Calculated properties

formula, symmetry, system, theory, remark, result
amorphous oxide of Ga and Zn in the atomic ratio 1:1, -, "O atom (of a hydroxyl; neighbours Ga at 1.91 Å (which has 5 O), Zn at 1.97 Å (3 O); H at 0.970 Å; 0.97 Å from the defect) at interstitial H (charge -1; as a hydroxyl; nearest metals Ga at 2.4 Å, Zn at 2.4 Å, Zn at 2.7 Å, Zn at 3.1 Å and Zn at 3.2 Å)", r2SCAN ΔSCF, "a learned potential made the glass; metals trap two of the electrons, and in HSE06 such forms are almost never as stable as charge +1; includes a lasting rearrangement of the glass; without the cell's charged background, about 0.2 eV higher per unit of positive charge", oxygen 1s core-level binding energy minus its mean value in the film without defects 1.19 eV
underdense amorphous InGaZnO4 of density 5.53 g/cm³, -, "O atom (neighbours Zn at 2.06 Å (which has 4 O), In at 2.09 Å (5 O), In at 2.12 Å (3 O), In at 2.17 Å (5 O); 2.53 Å from the defect) at an O vacancy holding one H (charge -1; as H on metal; the missing O was bonded to 1 In, 1 Ga and 1 Zn; nearest metals Ga at 1.8 Å, Zn at 1.9 Å, In at 2.6 Å, Ga at 2.8 Å and Ga at 3.4 Å)", LAK ΔSCF on r2SCAN geometries, "not checked against measurements; a learned potential made the glass; metals trap two of the electrons, and in HSE06 such forms are almost never as stable as charge +1; without the cell's charged background, about 0.2 eV higher per unit of positive charge", oxygen 1s core-level binding energy minus its mean value in the film without defects 0.32 eV
"In-Ga-Zn oxide (amorphous, 1:1:4 metal atomic ratio)", -, "O atom (neighbours Ga at 1.86 Å (which has 4 O), Ga at 1.87 Å (4 O), Zn at 1.89 Å (4 O)), pristine, quenched model 3", LAK ΔSCF on r2SCAN geometries, not checked against measurements; a learned potential made the glass, oxygen 1s core-level binding energy minus its mean value in the film without defects 0.80 eV
germanium (Ge), -, "O-B pair (O_i–B_Ge), at the measured lattice, charge -1, atom: O with 1 B at 1.37 Å and 1 Ge at 1.79 Å, part of the defect", HSE06 ΔSCF on r2SCAN geometries, such values missed their lab check; one k-point can split like atoms by about 0.3 eV, O 1s core-level binding energy shift relative to interstitial O in charge state 0 0.26 eV
"o-phase Hf0.5Zr0.5O2 MIM stack (TiN(111) electrodes, O excess of 5.6 atoms nm⁻²)", -, O atom (bonded to 1 Hf at 2.03 Å and 3 Ti at 2.12 to 2.15 Å; 3.1 Å from the defect's centre; 1.2 Å outside the electrode's outer plane that the polarization points towards) at Al on Hf's site (3.1 Å into the orthorhombic Hf0.5Zr0.5O2 from the electrode's outer plane that the polarization points towards) in a stack, LAK ΔSCF on r2SCAN geometries, atoms' shifts narrowly missed their lab check; one small model of the interface; the oxide has a head-to-head domain wall, ΔEB(O 1s) relative to the same atom in the defect-free system -0.51 eV
OH-terminated m-ZrO2(-111) (4.5 bridging OH nm⁻²), -, "O atom (in C5HF6O2; bonded to C, and to Zr of the surface; one of 2 alike) of reacted hexafluoroacetylacetone (enol) (split into C5HF6O2 (on Zr) and H (on O)), surface coverage 0.75 nm⁻²", PBEsol ΔSCF on r2SCAN+rVV10 geometries, "not checked against measurements; other products may be lower; less sure, as electrons probably drifted into a level that the hole pulls down", core-level O 1s binding-energy shift (relative to O bonded to C in gaseous Hhfac) -1.97 eV
(101)-oriented α-cristobalite SiO2 with 4.9 × 10¹⁴ surface Si-CH3 groups/cm², -, "O atom (in CO; bonded to C) of reacted CO (turned into C2H3O (with CH3 from the slab, on Si)), surface coverage 0.61 nm⁻²", r2SCAN ΔSCF on r2SCAN+rVV10 geometries, not checked against measurements; other products may be lower, "O 1s core-electron binding energy shift (ΔCEBE) relative to O bound to C in an isolated CO molecule -5.83 eV; ΔBE_initial(O 1s) vs. O bonded to C in CO(g) -3.04 eV; O 1s BE shift due to final-state effects, referenced to O bound to C in CO vapor -2.79 eV"
α-alumina, R-3c, "oxygen divacancy (V_O–V_O), charge +2, atom: O with 4 Al at 1.89 to 1.94 Å, 2.4 Å from the defect", HSE06 ΔSCF on r2SCAN geometries, such values missed their lab check, O 1s core-level shift relative to the perfect crystal 0.94 eV
wurtzite BeO, P63mc, "vacancy of Be, charge -2, atom: O with 3 Be at 1.54 to 1.55 Å, 1.8 Å from the defect", PBEsol ΔSCF on r2SCAN geometries, such values missed their lab check, O 1s core-level shift relative to the perfect crystal -2.73 eV
H-covered Si(100)-p(2×1) with all dimers doubly occupied (one H per dimer Si), -, "O atom (in C5H3F6O2; bonded to C, and to Si of the surface; accepting an H bond from O) of reacted hexafluoroacetylacetone (enol) (turned into C5H3F6O2 (with H from the slab, on Si)), surface coverage 0.85 nm⁻²", HSE06 ΔSCF on r2SCAN+rVV10 geometries, not checked against measurements; other products may be lower, core-level O 1s binding-energy shift (relative to O bonded to C in gaseous Hhfac) -1.89 eV
HfO2/SiO2 (La-doped) on Si(001), -, O atom (bonded to 2 Si at 1.62 to 1.73 Å with an angle of 153°; 1.7 Å from the defect's centre; at the Si/SiO2 interface at the channel's upper face) at a Si dangling bond (backed by two Si and one O) (charge -1; 0.2 Å into the Si from the Si/SiO2 interface at the channel's upper face) in a stack, PBEsol ΔSCF on HSE06 geometries, atoms' shifts narrowly missed their lab check; one small model of the interface, O 1s core-level shift (CLS) referenced to the mean binding energy within the a-SiO2 on the channel's upper side in the absence of the defect -2.02 eV; initial-state part of the O 1s shift (relative to the mean line inside the amorphous SiO2 on the channel's upper face without the defect) -0.75 eV; final-state (screening) part of the O 1s shift (relative to the mean line inside the amorphous SiO2 on the channel's upper face without the defect) -1.27 eV
"In-Ga-Zn oxide (amorphous, 5:1:3 metal atomic ratio)", -, "O atom (neighbours Zn at 1.91 Å (which has 4 O), Zn at 2.00 Å (4 O), Zn at 2.03 Å (5 O), In at 2.12 Å (5 O)), pristine, quenched model 1", r2SCAN ΔSCF, not checked against measurements; a learned potential made the glass, oxygen 1s core-level binding energy minus its mean value in the film without defects 0.14 eV